The 24 Zn atoms in a-InGaZnO4 cooled at a rate of 3 × 10¹² K/s (defect-free, quenched sample 8) was studied in DFT (r2SCAN) (remark: not checked against measurements; a learned potential made the glass), where its mean initial-state Zn 1s binding-energy shift (of the 16 bonded to 4 O, relative to the mean of all) equals 0.05 eV and its mean initial-state Zn 1s binding-energy shift (of the 7 bonded to 5 O, relative to the mean of all) equals -0.08 eV.